At the r²SCAN+rVV10 level, the reaction Se-Se + HCl → Se-Cl + H-Se of one molecule with one Se-Se bond in amorphous phase of GeSe₂ (at one 2.4 Å bond picked for a low transition state, with the attacked Se bonded to 1 Ge and 1 Se, and the leaving Se to 1 Ge and 1 Se at an angle of 94° to the bond, at the transition state) (remark: a learned potential made the glass; the highest of 2 saddles) shows a Bader charge of the attacked Se of -0.05 e, a Bader charge of the leaving Se of -0.15 e, a Bader charge of the molecule's Cl of -0.56 e and a Bader charge of the transferred H of -0.03 e.